Simulation summary

Compound	System	Functional	Remark	Log10 of the uptake rate on W(110) over that on SiOCH (250 °C)	Log10 of the uptake rate on W(110) over that on SiOCH (350 °C)
W(110) (bare) versus SiOCH, represented by methylated amorphous SiO2 with 2.8 Si–CH3 and 1.4 OH per nm²	initial uptake of bis(ethylcyclopentadienyl)ruthenium after the inhibitor 3-hexyne (100 Pa; a full layer wherever it stays), precursor partial pressure 10 Pa	transition-state theory on rev-vdW-DF2//r2SCAN+rVV10 (no better than guessing on published processes)	this method missed its lab check on sticking probabilities; first steps on ideal surfaces, not a film's selectivity; one patch of a glass that a learned potential made; the slab may have a lower form; this approach missed its lab check on selectivity; uptake on SiOCH may be too high; uptake on W(110) is rough	0.9	0.0